PBE+D3(BJ) predicts that 1T-tantalum disulphide (space group P-3m1, No. 164) (-1% uniaxial strain along [1-100]) has a unit-cell edge length a of 3.304 Å, a unit-cell parameter c of 5.793 Å, a density of 7.386 g/cm3, an average nearest-neighbor distance ⟨d$_{NN}$⟩ of 2.460 Å, a smallest first-neighbour distance of tantalum of 2.460 Å and a largest Ta–ligand distance in the first coordination shell of 2.465 Å. Experimentally, unstrained TaS2 (1T, P-3m1) has a = 3.365 Å. Experimentally, unstrained TaS2 (1s, P-3m1) has a density of 7.16 g/cm³ (x-ray). DFT (PBEsol) predicts that TaMnGe$_4$ (space group C2/m, No. 12) (-1.2% uniaxial strain along [010]) has a unit-cell edge length a of 8.871 Å, a b-axis length of 3.278 Å, a unit-cell parameter c of 6.518 Å, a density of 9.906 g/cm3, an average nearest-neighbor distance ⟨d$_{NN}$⟩ of 2.621 Å and a smallest first-neighbour distance of manganese of 2.584 Å. DFT (PBE) gives Ni3Cu2Al5 (space group P4/mmm) a unit-cell edge length a of 2.907 Å, a unit-cell parameter c of 14.88 Å, a density of 5.784 g/cm3, an average nearest-neighbor distance ⟨d$_{NN}$⟩ of 2.516 Å, a smallest first-neighbour distance of copper of 2.587 Å and a largest Cu–ligand distance in the first coordination shell of 2.998 Å. DFT-LDA predicts that Ga$_5$Al$_3$As$_4$Sb$_4$ (space group Cm, No. 8) (+2% uniaxial strain along [100]) has a unit-cell edge length a of 28.66 Å, a b-axis length of 4.112 Å, a unit-cell parameter c of 7.133 Å, a density of 4.984 g/cm3, an average nearest-neighbor distance ⟨d$_{NN}$⟩ of 2.505 Å and a smallest first-neighbour distance of antimony of 2.566 Å.